First-principles data

compound	space group	case	method	ionization potential [eV]	expt.
(1 0 0)-oriented LiCuO<sub>2</sub> surface	C2/m	-	r2SCAN+U+rVV10	6.54	-
(1 0 0)-oriented ZnAl<sub>3</sub>SnN<sub>5</sub> surface	I-4	-	r²SCAN	5.44	-
(1 0 0)-oriented Sr<sub>2</sub>Ru<sub>3</sub>O<sub>8</sub> surface	C2/m	-	r²SCAN	1.72	-
(0 0 1)-oriented Zn<sub>10</sub>InGa<sub>3</sub>O<sub>16</sub> surface	P2/m	-	r²SCAN	6.62	-
orthorhombic BaTiN2	Cmce	(010) slab	r²SCAN	2.00	-
(0 1 0)-oriented Al<sub>2</sub>Te<sub>2</sub>S surface	Cc	-	r2SCAN+rVV10	5.78	-
Sr-åkermanite (strontium magnesium disilicate)	P-42<sub>1</sub>m	(1 0 1)-oriented surface	r²SCAN	5.44	-
(0 0 1)-oriented TiSi<sub>2</sub>O<sub>6</sub> surface	C2	-	r²SCAN	8.52	-
P2O5	P321	(0001) surface	r²SCAN	9.10	-
Cs2NaGaF6	Fm-3m	(111) surface	r²SCAN	6.51	-
Sr3TeS2	P-3m1	(01-12) surface	r2SCAN+rVV10	4.17	-
(0 0 1)-oriented Y<sub>4</sub>O<sub>3</sub>N<sub>2</sub> surface	Cmcm	-	r²SCAN	4.49	-
BaO	F-43m	(110) surface	r²SCAN	2.92	BaO (Fm-3m): ionisation energy 5 eV (photoemission threshold)
(0 1 0)-oriented CuZnGaSe<sub>3</sub> surface	Cm	-	r²SCAN	5.28	-
Ba<sub>2</sub>In<sub>2</sub>O<sub>5</sub> (barium indate)	Pbam	(0 1 0)-oriented surface	r²SCAN	4.80	-
(1 0 1)-oriented Hf<sub>3</sub>Au<sub>4</sub>Sn<sub>4</sub> surface	I-42m	-	r²SCAN	4.49	-
(1 0 0)-oriented ThSiS<sub>4</sub> surface	I-42d	-	GGA-PBEsol	6.30	-
(0 0 1)-oriented HfSnSe<sub>3</sub> surface	Pnma	-	r2SCAN+rVV10	5.36	-
MgCrO<sub>4</sub> (magnesium chromate)	C2/m	(1 1 0)-oriented surface, no spin	r2SCAN+rVV10	7.21	-
(1 3 0)-oriented LaZr<sub>3</sub>N<sub>5</sub> surface	Cmcm	-	r²SCAN	3.48	-
(0001)-oriented KNb<sub>3</sub>Mo<sub>2</sub>O<sub>14</sub> surface	R-3m	-	r²SCAN	8.28	-
(0 0 1)-oriented KLiCe<sub>2</sub>O<sub>5</sub> surface	I4/mcm	-	r²SCAN	2.90	-
ZnTa<sub>2</sub>O<sub>6</sub> (zinc tantalate)	P-3	(0001)-oriented surface	r²SCAN	7.85	-
Cu3In(BO3)2	R-3	(01-15) surface	r²SCAN	4.73	-